Simulation summary

According to optB88-vdW//r2SCAN+rVV10, the reaction O-H* + HfCp(NMe2)3 → O-Hf(C5H5)(NMe2)2* + HNMe2 (HfCp(NMe2)3 = (cyclopentadienyl)tris(dimethylamido)hafnium) at a full inhibitor layer of bis(dimethylamino)dimethylsilane (bound by SiMe2(NMe2)2 + H* → SiC4H12N* + C2H7N; 2.1 per nm²) on amorphous SiO₂ with 4.1×10¹⁴ OH/cm² (1.45 nm² supercell) (remark: not checked against measurements; an unconfirmed saddle; one patch of a glass that a learned potential made; the slab has a lower form) has an E_TS − E(separated reactants) of -0.50 eV, a ΔE‡ (from the adsorbed state) of 0.62 eV and a TS energy on the inhibited surface relative to that on the uninhibited surface, each at its best site of 1.40 eV.
According to harmonic transition-state theory on RPBE//rev-vdW-DF2, the reaction Ti(CH3CH(CH2)CH3)CpCl2* + H* → TiCpCl2* + CH3CH(CH3)CH3* on Al-terminated Al3Ti(110) has a log10(k_f/s⁻¹) at 200 °C, per site at unit coverages of 8.2, a log10(k_f/s⁻¹) at 300 °C, per site at unit coverages of 9.1, a log10(k_f/s⁻¹) at 400 °C, per site at unit coverages of 9.7 and a log10 of the reverse reaction rate per site in s⁻¹ at unit coverages and 300 °C of -9.6.
At the r2SCAN+rVV10 level, the reaction Si-Si + H2O → Si-OH + H-Si of one molecule with one Si-Si bond in amorphous Si:H at 10 at.% H concentration (cell composition H₁₂Si₁₀₈) (at one 2.43 Å bond picked for a low transition state and for a low product, with the attacked Si bonded to 4 Si, and the leaving Si to 4 Si at angles of 62°, 91° and 119° to the bond, in the product) (remark: a learned potential made the glass) shows a Bader atomic charge Q of the attacked silicon centre of 0.57 e, a QTAIM charge of the leaving Si atom of 0.68 e, a QTAIM charge of the molecule's O atom of -1.48 e and a net Bader charge on the transferring H of -0.62 e.
At the r2SCAN level, a Ga atom (bonded to 4 O; 2.71 Å from the defect) at interstitial H (charge -1; as H on metal; nearest metals In at 1.9 Å, In at 2.0 Å, Ga at 2.7 Å, Ga at 2.8 Å and Zn at 3.0 Å) in a-InGaZnO₄ cooled at a rate of 3 × 10¹² K/s (remark: such values missed their lab check; a learned potential made the glass; usually not the lowest form at this charge) shows a ⁷¹Ga C_Q of -8.2 MHz and an electric field gradient asymmetry parameter of 0.82.
According to r2SCAN, a free-standing 0.95 nm diameter [110] nanowire of CuAl2 [I4/mcm] (42 atoms per repeat, as Al28Cu14) has a mean relative bond-length change Δd/d_0 on relaxing the ideal bulk-truncated structure of -1.1 % and a maximum internuclear distance across the wire of 8.9 Å.
According to RPBE//rev-vdW-DF2, CH₃C(CH₂)NH₂ on Ni-terminated δ-Ni₂Si(100), axes b < a < c (remark: the same calculation in rev-vdW-DF2 missed its lab check) has an adsorption energy E_ads (negative = bound) of -0.83 eV and a formation energy E_f with respect to gaseous CH₄, NH₃ and H₂ of 2.82 eV.
At the B3LYP-D4/C-PCM with no outer waters level, [Cu(C₂H₃O₂)(OH)]− in water (linear, singlet, ligand bound by 1 carboxyl O; ligand, in any protonation state: acetate) shows a distance from the Cu center to the coordinated carboxyl oxygen of 1.882 Å and a Cu–O_OH distance of 1.847 Å.
At the rev-vdW-DF2 level, the decomposition of surface-bound SiH₂I to surface-bound SiHI and hydrogen adatom on Cu(111) (remark: not checked against measurements) shows a reaction energy at infinite separation of the adsorbed species of 0.20 eV.
At the RPBE//rev-vdW-DF2 level, *CCHCHCHC → *CHCHC + *CHC on the Si-terminated (110) facet of Mo₃Si (remark: not checked against measurements) shows a reaction energy at infinite separation of the adsorbed species of 0.22 eV.
According to r2SCAN-D4//ωB97X-D3(BJ), the gas-phase ion-pair formation e⁻ + SnH2(NH2)2 → SnH2(NH2)⁺ + NH2⁻ + e⁻ (remark: not checked against measurements) has a 0 K thermochemical limit for the reaction of 9.37 eV.
According to r2SCAN+rVV10//rev-vdW-DF2, gaseous Li8(OtBu)8 in the saturated vapor over solid Li8(OtBu)8 (1 formula unit per primitive cell of the I-4 molecular crystal) (remark: the same calculation in rev-vdW-DF2 missed its lab check on differences between like compounds; melting and decomposition are ignored; the crystal's structure is less sure, from a coarse mesh) has a gas-phase mole fraction at the 1 Torr saturation temperature of 1.
At the rev-vdW-DF2 level, the saddle point for C migration into the Rh(111) surface (C areal density 1.8 × 10¹⁴ cm⁻², lowest-energy subsurface site no deeper than 2.15 Å ↔ lowest-energy site at 2.15–4.3 Å depth) shows a smaller of the two carbon normal-mode frequencies transverse to the reaction path with the host immobilized of 831 1/cm and a higher of the two C vibrational frequencies perpendicular to the path (host atoms fixed) of 832 1/cm.
At the DD-RSH-CAM level, the point defect Ge_S in 3R-MoS₂ [R3m] (at the 3a Wyckoff position with 3 Mo nearest neighbours, average distance 2.40 Å) shows a distance between Ge and its nearest neighbor Mo in the 0 charge state of 2.50 Å, an off-center displacement of Ge (charge state 0) of 0.14 Å, a distance between Ge and its nearest neighbor Mo in the -1 charge state of 2.55 Å and an off-center displacement of Ge (charge state -1) of 0.20 Å.
At the harmonic transition-state theory on optB88-vdW//rev-vdW-DF2 level, the reaction Ru(Me-amd)2(CO)2* → Ru(CH3NC(CH3)NCH2)(Me-amd)(CO)2* + H* on Ru(10-15) (Me-amd: N,N'-dimethylacetamidinate) (remark: the same calculation in rev-vdW-DF2 missed its lab check on barriers; DFT didn't follow the whole path) shows a log10 of the forward rate constant in s⁻¹ at 200 °C of 5.8, a log10 of the forward rate constant in s⁻¹ at 300 °C of 7.1, a log10 of the forward rate constant in s⁻¹ at 400 °C of 8.1, a log10 of the reverse reaction rate per site in s⁻¹ at unit coverages and 300 °C of 2.7 and a log10 of the reactive sticking coefficient at 300 °C of 0.0.
At the r2SCAN+rVV10 level, zinc-blende-type AlN alloyed with Mg and Zr at cation fractions of 16.7% and 16.7%, respectively (fully relaxed, single Al₃₂Mg₈Zr₈N₄₈ SQS) (remark: not checked against measurements) shows an a-axis length of 4.521 Å.
At the r2SCAN with HSE06 band edges level, the point defect Nᵢ in fluorite CaF₂ (dopant-favourable growth limit, μ_N − μ_N(elemental) = -1.03 eV) (remark: a lower state may be missing; an unsure finite-size correction; not checked against measurements) shows a defect formation energy at the valence band maximum (q = +3) of 2.42 eV.
According to rev-vdW-DF2, an ordered monolayer of the sulfonic acid C12H26O3S (R-SO3H → RSO3* + ½ H2, R = dodecyl) on (110) face of bare tungsten (1-molecule cell, 4.72 molecules/nm²) (remark: this kind of calculation missed its lab check; such changes were mostly too negative) has a ΔWF upon coating of -3.47 eV.
According to RPBE//rev-vdW-DF2, the reaction Ir(C2H4)* → Ir* + C2H4* on Ir(111) (remark: this method puts whole depositions too far uphill) has a reaction energy at infinite separation of the adsorbed species of 1.04 eV.
According to HSE06, InMg₃ [R-3m] (r2SCAN-relaxed structure) has a Fermi velocity averaged over the Fermi surface of 10.3 ×10⁵ m/s.
At the HSE06 level, the point defect Pt_Al in Al₇GaN₈ [Cm] (ordered alloy, Wyckoff position 2a, coordinated by 4 N at an average distance of 1.90 Å) shows a distance between Pt and its nearest neighbor N in the +2 charge state of 1.96 Å, an off-center displacement of Pt (charge state +2) of 0.12 Å, a distance between Pt and its nearest neighbor N in the +1 charge state of 2.00 Å, an off-center displacement of Pt (charge state +1) of 0.07 Å, a distance between Pt and its nearest neighbor N in the 0 charge state of 2.09 Å and an off-center displacement of Pt (charge state 0) of 0.04 Å.
According to ωB97M-V//ωB97X-D3(BJ), gas-phase ligand exchange between MoF₆ and Al(CH₃)₃ to form Mo(CH₃)F₅ and Al(CH₃)₂F (remark: not checked against measurements) has a molar reaction enthalpy Δ_rH at T = 298 K of -80.0 kJ/mol, a reaction Gibbs free energy (T = 100 °C, p = 1 bar) of -86.8 kJ/mol, a reaction Gibbs free energy (T = 200 °C, p = 1 bar) of -88.9 kJ/mol, a reaction Gibbs free energy (T = 300 °C, p = 1 bar) of -91.0 kJ/mol and a reaction Gibbs free energy (T = 400 °C, p = 1 bar) of -93.2 kJ/mol.
According to ωB97M-V//ωB97X-D3(BJ), the cleavage of an isolated Fe(C₆H₆)⁺ ion into C₆H₆⁺ and a neutral iron atom (remark: not checked against measurements; unsure, as CCSD(T) disagrees; a structure keeps a stray imaginary mode) has a 0 K dissociation energy of 3.95 eV.
According to RPBE//rev-vdW-DF2, the reaction SiH2Br* → SiHBr* + H* on Si-terminated tetragonal MoSi2(112) has an E_TS − E_IS, with the adsorbed reactant as initial state of 0.80 eV.
According to HSE06, a pristine In–O bond near the a-SiO₂/a-InGaZnO₄ interface (structural model 2) (0.4 Å into the amorphous SiO2 from interface 1, total charge 0, reaction: among the atoms of In-O + HCl, a step that breaks In-O, In-O and In-O and forms In-O, In-O, In-Cl and Zn-O) (remark: one path at one site in one model; a more direct path may be much lower; an end point may not be fully relaxed; may include a change elsewhere in the stack; more than one step, with one saddle converged; the path dips below its end; not checked against measurements) has a reverse activation energy of 0.57 eV.
According to ωB97M-V/SMD//B3LYP-D4, the reaction Sn(OH)₂(CH₃)(OSn(OH)₂(CH₃)) + H₂O = 2 Sn(OH)₃(CH₃) in aqueous medium (solutes in molecular (undissociated) form, 1 M in pure water, implicit solvation only) (remark: checked against only a few measurements) has a ΔG of reaction (25 °C) of -11.7 kJ/mol and a reaction electronic energy of 26.2 kJ/mol.
At the transition-state theory with Eckart tunneling on PW6B95-D3(BJ)//ωB97X-D3(BJ) level, the gas-phase oxidative addition PtCl2(CO) + H2O → PtH(OH)Cl2(CO) (remark: the same calculation in ωB97M-V missed its lab check on rates; may be far slower at low pressure; the pair may be trapped as a complex) shows a log₁₀[k_∞(100 °C)/(cm³ molec⁻¹ s⁻¹)] of -26.4, a log₁₀[k_∞(200 °C)/(cm³ molec⁻¹ s⁻¹)] of -23.7, a log₁₀[k_∞(300 °C)/(cm³ molec⁻¹ s⁻¹)] of -21.8 and a log₁₀[k_∞(400 °C)/(cm³ molec⁻¹ s⁻¹)] of -20.5.
According to PBE0-D3(BJ)//ωB97X-D3(BJ), the gas-phase oxidative addition Co(CH2CHCH2)(CO)2 + SiH2Cl2 → CoH(CH2CHCH2)(SiHCl2)(CO)2 (remark: the same calculation in ωB97M-V missed its lab check on transition metals' reaction enthalpies; a species has a lower, rearranged form; the bond is only partly broken in the product) has a molar reaction enthalpy Δ_rH at T = 298 K of -51.1 kJ/mol.
According to r2SCAN+rVV10 on r2SCAN geometries, an extra In atom in porous organosilicate glass (SiCOH) with two methyl groups to three Si (charge: +1, configurational average over supercells) (remark: not checked against measurements; the glass is a bond-switching model) has an E_m for migration 10 Å away from the lowest-energy site of 0.46 eV.
At the scalar-relativistic PBE0 level, a two-atom system of uncharged V and I in free space (head-on approach along the lowest potential curve found, at the stated c.m. energy) (remark: not checked against measurements) shows a distance of closest approach r_0 at E = 1000 eV of 0.615 Å and a distance of closest approach r_0 at E = 3000 eV of 0.433 Å.
At the r2SCAN on HSE06 geometries level, O on C's site next to O on C's site in 4H-SiC [P63mc] (4H polytype, charge -1, spin 1/2, on the hexagonal site of C and the hexagonal site of C, about C1 symmetry, nucleus: Si with 1 O at 1.67 Å, 2 C at 1.87 to 1.88 Å and 1 Si at 2.35 Å, 2.92 Å from the atom with the most spin) (remark: the isotropic part lacks core polarization) shows a ²⁹Si Fermi contact term of -34.1 MHz and a b(²⁹Si) (A∥ = a + 2b) of -5.06 MHz.
At the ωB97M-V with measured sublimation enthalpies and rev-vdW-DF2's formation energy of the solid level, the reaction W((CH3)3CN)2(N(CH3)2)2(g) + 2 SiH4(g) → WSi2(s) + 2 CH3C(CH2)CH3(g) + 2 CH3NCH2(g) + 3 H2(g) + 2 NH3(g) (remark: this method missed its lab check) shows a reaction enthalpy ΔH at T = 298 K of 0.39 eV.
According to HSE06 on r2SCAN+rVV10 geometries, wurtzite ZnO with 25% Be on the cation sublattice ((0001) epitaxial film, 0% biaxial strain, alloy modeled by one Zn₃₆Be₁₂O₄₈ SQS) (remark: this method missed its lab check) has a calculated band gap (counting any defect levels) of 3.42 eV.